With PBE0, we obtain for CH2ClI (space group Pna21) a computed bandgap energy of 5.38 eV.
With r2SCAN, we obtain for Ca4SnGeSe6 (space group C2/m) a volume per atom of 25.9 Å³ per atom.
Calculations on tetraiodomethane (space group I-42m, No. 121) (+0.8% uniaxial deformation along [110]) with B3LYP yield a computed lowest direct bandgap of 2.370 eV.
Calculations on Ni4ZnGaN2 (space group P-6m2) with PBEsol+DMFT yield a max. long-lived d moment (PM state) of 0.168 Bohr magnetons, a maximum instantaneous local moment of a d shell of 1.120 Bohr magnetons and a quasi-particle mass in units of the bare band mass of 1.379.
With PBEsol, we obtain for ordered TiMo0.5W0.5Ag3Al3 (space group Fmmm, No. 69) (+1.2% uniaxial deformation along [010]) a DOS within ~0.4 eV of EF of 0.696 states/eV per atom, a strain energy per atom of 0.857 meV atom⁻¹ and a uniaxial stress (tension positive) of 1.523 GPa.
With r2SCAN, we obtain for PdCo2PtSn2 (space group P3m1) a C13 of 70.52 GPa, a C33 of 228.3 GPa, a C44 of 16.30 GPa, a largest local magnetic moment (spin contribution) of 1.782 Bohr magnetons, a Poisson's ratio (Voigt–Reuss–Hill average) of 0.407 and a longitudinal wave speed cL in a polycrystal of 3.658 km/s.
With PET-OMat-S (machine-learned potential), we obtain for Co4PtPd2Ni3 (space group P4mm) (at 10 GPa) a volume per atom of 11.7 Å³ per atom.
With HSE06, we obtain for BaSrScRuO6 (space group F-43m) (remark: not the ground state) a net magnetic moment μ of 0.30 Bohr magnetons per atom.
Calculations on strontium indium oxide (space group R-3m, No. 166) (with the lattice vectors of SrBi2O4) with r²SCAN+D3(BJ) yield an avg. NN distance rNN of 2.208 Å and an average distance from the In site to the atoms in its nearest-neighbour shell of 2.057 Å.
With rev-vdW-DF2, we obtain for TaCu5 (space group P4/mmm, No. 123) a formation energy of 0.06 eV atom⁻¹.
With BEEF-vdW, we obtain for HfTi2Cu4Si4 (space group Imm2, No. 44) (+1% isotropic strain within the (010) plane) a DOS within ~0.4 eV of EF of 0.520 states/eV per atom.
Calculations on In2GaBP4 (space group I-42m, No. 121) with PBEsol yield a computed lowest direct bandgap of 0.751 eV.
With vdW-DF2, we obtain for B2 caesium bromide (-1.6% isotropic strain within the (110) plane) a strain energy per atom of 2.142 meV atom⁻¹ and a half-trace of the in-plane stress tensor (compression negative) of -0.526 GPa.
Calculations on C12H6N2O2S (space group P21/c) (at 2 GPa) with rVV10 (remark: doubtful: the cell isn't fully relaxed) yield a me* of 3.71 m_0.
Calculations on UAuSb2 (space group P4/nmm, No. 129) ((001) in-plane biaxial strain of +3%, no out-of-plane cell relaxation) with PBEsol (remark: doubtful: the result may have an error that comes from the set-up or the analysis) yield a largest local magnetic moment (spin contribution) of 2.275 Bohr magnetons.
With HSE06, we obtain for NaNCO (space group Cm, No. 8) a computed bandgap energy of 6.13 eV.